DFT results

According to r²SCAN, nickel on the gold site (Ni(Au)) (next to 6 Ga and 3 Sc) in intermetallic ScAuGa [P31m] (substituted fraction x = 1/9) has a substitution energy of 0.0 eV.

According to GGA-PBEsol, hafnium on the titanium site (Hf(Ti)) (14-fold site) in Ti5Si4 (titanium silicide) [P41212] (substituted fraction x = 1/20) has a substitution energy of 0.5 eV.

According to GGA-PBEsol, oxygen on the chlorine site (O(Cl)) (site 4 of 4) in Li3CuCl4 (lithium copper chloride) [R3m] (substituted fraction x = 1/16) has a substitution energy of 0.7 eV.

According to LDA, tantalum on the zirconium site (Ta(Zr)) in ZrRu3C (zirconium ruthenium carbide) [Pm-3m] (substituted fraction x = 1/8) (remark: doubtful: it includes the strain energy of another functional's geometry) has a substitution energy of 0.9 eV.

According to r²SCAN, aluminum on the cadmium site (Al(Cd)) in cubic perovskite cesium cadmium fluoride (substituted fraction x = 1/7) (remark: doubtful) has a substitution energy of -3.0 eV.

According to PET-OMat-S (machine-learned potential), Pt substituting for Pd (site 2 of 2) in D022 TaPd3 [I4/mmm] (1 in 27) has a substitution energy of -0.4 eV.

At the PET-OMat-S (machine-learned potential) level, Sb substituting for Te in Cd2HgSe2Te [P3m1] (1 in 4) shows a substitution energy of 1.0 eV.

At the PET-MAD-S 1.6 (machine-learned potential) level, silver on the gold site (Ag(Au)) in intermetallic Sr8RhAu2 [C2/m] (substituted fraction x = 1/6) shows a substitution energy of 1.2 eV.

At the MS-PBEl level, Cu substituting for Mg in MgFe2 [Fd-3m] (1 in 8) (remark: doubtful: it includes the strain energy of another functional's geometry) shows a substitution energy of 0.4 eV.

At the r2SCAN+rVV10 level, molybdenum on the tungsten site (Mo(W)) in Nb5WC3 (niobium tungsten carbide) [P3m1] (substituted fraction x = 1/4) shows a substitution energy of -0.1 eV.

At the GGA-PBEsol level, S substituting for P in La3Rh9P2 [P-3m1] (1 in 4) shows a substitution energy of 0.8 eV.

According to OFR2, Se substituting for P in Pa3P4 [I-43d] (1 in 16) (remark: doubtful: it includes the strain energy of another functional's geometry) has a substitution energy of -0.2 eV.

At the HSE level, magnesium on the rhodium site (Mg(Rh)) in intermetallic Ti2Rh [I4/mmm] (substituted fraction x = 1/9) shows a substitution energy of 3.2 eV.

According to SevenNet-0 (machine-learned potential), cadmium on the magnesium site (Cd(Mg)) (3-fold site) in intermetallic Ca3Mg7Zn4 [C2/m] (substituted fraction x = 1/21) has a substitution energy of -0.3 eV.

At the optB88-vdW level, antimony on the silicon site (Sb(Si)) in SrAg2SiTe4 [I222] (substituted fraction x = 1/4) (remark: doubtful: it includes the strain energy of another functional's geometry) shows a substitution energy of 0.9 eV.

At the PET-OMAD-S (machine-learned potential) level, magnesium on the aluminum site (Mg(Al)) (site 3 of 3) in InAl3PAs3 [Pmm2] (substituted fraction x = 1/12) shows a substitution energy of 0.5 eV.